Calculated properties

compound; space group; system; functional; remark; result
trigonal ordered LiTaSe0.5Te1.5; P3m1; pressure: 4 GPa; r2SCAN; -; volume per atom 20.3 Å^3/atom
orthorhombic V3PtB4; Pmmm; -; LDA; -; D(E) averaged from about 0.2 eV below to about 0.2 eV above EF 0.819 states/eV per atom
orthorhombic Ba3Sr3Zn2CdSn3; Imm2; -; AM05; doubtful: it includes the strain energy of another functional's geometry; formation energy -0.49 eV per atom
monoclinic ordered In0.75Ga0.25P0.25As0.75; Cm; -2% (001) biaxial strain; r2SCAN; -; "longest P–neighbour distance in the first coordination sphere 2.571 angstrom; εzz (z normal to the (001) plane) 1.709 %"
PtPd6Ag; P4/mmm; -; EAM (force field); -; volume per atom 14.9 Å^3/atom
Ag2CuAu9; C2/m; -; PET-OMat-S (machine-learned potential); -; "Hill-averaged shear modulus GH 17.82 GPa; aggregate Young's modulus Y (VRH) 51.01 GPa; Poisson's ratio from the Hill-averaged bulk and shear moduli 0.431; speed of sound (longitudinal, polycrystalline) 3.013 km/s; transverse sound velocity vt of the polycrystalline aggregate 1.046 km/s; elastic Debye temperature θD 136.5 K"
tetragonal MgAg2Sn; P4/mmm; -; PBEsol; -; "C33 110.2 GPa; C44 22.76 GPa; Poisson's ratio from the Hill-averaged bulk and shear moduli 0.366; speed of sound (longitudinal, polycrystalline) 3.762 km/s; transverse sound velocity vt of the polycrystalline aggregate 1.730 km/s; elastic Debye temperature θD 217.9 K"
orthorhombic Mn2Co3Ga; Cmmm; -; PET-OMat-S (machine-learned potential); -; bulk modulus B 199 GPa
CoAg2Al2; Imm2; -; PET-OMat-S (machine-learned potential); -; volume per atom 15.3 Å^3/atom
TlVF6; R-3; -; PBEsol; -; "C11 5.60 GPa; C12 1.17 GPa; C13 1.18 GPa; C33 8.59 GPa; C44 3.80 GPa"
ScInS3; Cmc21; -; LDA; -; formation energy -1.33 eV per atom
VWFe4; F-43m; -; PBEsol; -; formation energy -0.08 eV per atom